First-principles data

| Compound | Space group | Method | Result | experimental value |
|---|---|---|---|---|
| In₅Se₅Br | Pmn2₁ | r²SCAN | density 5.75 g/cm³; energy above competing phases 25 meV/atom; cohesive energy 3.06 eV/atom | - |
| CrB-type ZrPt | - | optB86b-vdW | density 12.51 g/cm³; energy above competing phases -116 meV/atom; states at Fermi level 0.40 per eV per atom | - |
| BaSi (barium monosilicide) | Cmcm | r²SCAN | density 4.34 g/cm³; energy above competing phases -30 meV/atom; cohesive energy 3.88 eV/atom; states at Fermi level 0.24 per eV per atom | density = 4.433 g/cm³ (X-ray) |
| BaTiN₂ | P4/nmm | r²SCAN | density 5.55 g/cm³; energy above competing phases -117 meV/atom; cohesive energy 5.60 eV/atom | - |
| Ti₃Nb₃Sn₂ | R32 | r²SCAN | density 7.49 g/cm³; energy above competing phases 44 meV/atom; cohesive energy 5.26 eV/atom; states at Fermi level 1.26 per eV per atom | - |
| AgCd2GaTe4 | Cm | r2SCAN+rVV10 | density 5.85 g/cm³; energy above competing phases 43 meV/atom; cohesive energy 2.73 eV/atom | - |
| Fe2CrAl | Fm-3m | r²SCAN | density 6.57 g/cm³; energy above competing phases 178 meV/atom; cohesive energy 4.10 eV/atom; states at Fermi level 0.60 per eV per atom | - |
| Tm2Te3 | Fddd | r²SCAN | density 7.07 g/cm³; energy above competing phases -85 meV/atom | - |